Compound, Space group, Case, Theory, Remark, Result
NbPd2, #71, +3% [100] uniaxial strain, PBEsol, -, "density of states within about 0.2 eV of the Fermi level 0.622 states/eV per atom; mean Fermi velocity 5.026 10⁵ m/s; energy relative to the unstrained cell 6.793 meV/atom; uniaxial stress, positive in tension 4.150 GPa"
MgFe2B2, #139, -, SevenNet-l3i5 (machine-learned potential), -, volume 10.3 Å³/atom
C18H8S4, #14, -, SCC-DFTB+LJ (tight binding), -, hole mass (harmonic mean over directions) 3.653 m_e
YIn5AlN7, R3m, +2% biaxial strain in the (0001) plane, PET-OMAD-S (machine-learned potential), -, volume 12.6 Å³/atom
NbMoSi2C4, #156, "P3m1-type order, 30% pairs of dissimilar atoms", PET-OMat-S (machine-learned potential), -, elastic Debye temperature 530.5 K
CSe2, P42/mnm, "at 2 GPa, started as P42/mnm", MVS, -, computed band gap 2.30 eV
CsCdP3O6, #146, -, r2SCAN, -, mean electron mass 0.92 m_e
In3Al2BAs6, #156, -, MACE-MPA-0 (machine-learned potential), without LO-TO splitting, top optical phonon 467 cm-1
LaAg2BiO2Se2, #99, -, PBEsol, -, energy of formation -1.34 eV/atom
Ni7Ge, #25, -, PBEsol, -, volume 10.7 Å³/atom
MnFeF6, #148, -, r2SCAN, not the ground state, density of states within about 0.2 eV of the Fermi level 0.243 states/eV per atom; spin polarisation near the Fermi level 96.84 %; largest spin moment on one atom 4.112 μB
KScHf2O6, P4/mmm, at 6 GPa, AM05, -, computed band gap 1.85 eV